1. PtAl2 in #225, interstitial sulfur atom, most stable site, S replaces Pt and kicks it off its lattice site, S bonded to 8 Al, displaced Pt off-lattice: r²SCAN d_min(S-Al) 2.47 angstrom, S–vacancy distance (vacancy on the nearest ideal Pt site) 0.46 angstrom